DFT results

Cs$_2$MgCrH$_6$ (P$\bar{3}$m1), neutral native cesium interstitial (Cs$_{\mathrm{i}}$), 30-atom supercell by PBEsol → total spin moment per cell 4.999 μB, largest on-site spin moment 1.670 μB
NaInSi$_2$O$_6$(0 0 1) surface (C2/c), slab thickness = 10.3 Å by vdW-DF2 → electron affinity (EA) 4.82 eV
Ta$_3$W$_2$Mo, (100) thin film, film thickness ~8 Å, plane indexed on the ordered lattice, Co replacing the outermost W atoms by HSE06 → net magnetization 0.08 Bohr magnetons per atom
BaLuCuS3 (Cmcm) by MS0 (remark: doubtful: it includes the strain energy of another functional's geometry) → enthalpy of formation -1.82 eV atom⁻¹
Hf$_2$Ni$_2$Ga, (101) thin film, film thickness ~12 Å, plane indexed on the ordered lattice, Pt replacing the outermost Ni atoms by PBEsol → work function φ 3.76 eV
SbSe2, Te substituting for Se (3-fold site) in a sheet, 1 in 48 by r2SCAN → electron affinity (EA) 3.93 eV
La$_2$Cu$_4$AlSn$_3$ (C222), indium on the tin site (InSn) (4-fold site), 1/9 substitution by HSE06 → substitution energy E$_{sub}$ 0.27 eV
In$_4$AlP$_2$Sb$_3$ (P1), neutral hydrogen in an interstitial position (H$_{\mathrm{i}}$), relative to the pure elements, supercell of 30 atoms by PBEsol+D3(BJ) (remark: doubtful: it includes the strain energy of another functional's geometry) → defect formation enthalpy ΔH$_f$ 0.75 eV
MnCu$_2$Ga(1 1 0) surface (Fm$\bar{3}$m), slab thickness = 8.3 Å by PBEsol → average nearest-neighbor distance ⟨d$_{NN}$⟩ 2.514 Å, distance between the top and bottom atomic planes of the slab 6.787 Å, shortest nearest-neighbor distance 2.500 Å
CaFeTeO$_6$ (P312), neutral native oxygen interstitial (O$_{\mathrm{i}}$), 27-atom supercell by r2SCAN → total spin moment per cell 8 μB, largest on-site spin moment 1.875 μB
In8As7Sb (I-42m), neutral As vacancy (site 2 of 3), 32-atom cell, from the pure elements by r²SCAN+D3(BJ) → defect formation enthalpy ΔH$_f$ 2.96 eV
Ca$_2$PtAu(1 1 0) surface (P2$_1$/m), slab thickness = 10.2 Å by HISS → computed E$_{gap}$ 0.00 eV
V$_2$MoSi(1 1 0) surface (Ama2), slab thickness = 9.6 Å by r2SCAN → surface formation energy 2.88 J/m^2
C15 YbFe2 (Fd-3m), neutral Fe vacancy, 24-atom cell, Yb-rich by r2SCAN (remark: doubtful: it includes the strain energy of another functional's geometry) → defect formation enthalpy ΔH$_f$ 1.11 eV
TiAg$_2$Cu$_3$Al$_4$ (Cm), lithium on the silver site (LiAg) (13-fold site), 1/6 substitution by r2SCAN → DOS within ~0.4 eV of E$_F$ 0.466 states/eV per atom
Cu2RhSe4 (P2/m) by r2SCAN → enthalpy of formation -0.31 eV atom⁻¹